Simulation summary

1. parallel bilayer of boron phosphide on WS2 with its upper layer shifted 1/6 of the cell's long diagonal from AbA Ab stacking, sites lettered from the bottom, anions in capitals, strained to a common lattice, AbA Bc is at 1/3: r²SCAN+rVV10 (remark: not checked against measurements) energy relative to AbA Bc stacking 28.27 meV per unit cell, vertical separation between the closest atomic planes of neighboring layers 3.580 Å, Δφ (electrostatic potential in vacuum, above minus below) 94.8 mV